Calculated properties

- La2Cu4Al3Sn (space group No. 115): r2SCAN density of states at the Fermi level with spin-orbit coupling 0.55 per eV per atom
- NiGeTe (space group No. 14): r2SCAN density of states at the Fermi level with spin-orbit coupling 0.23 per eV per atom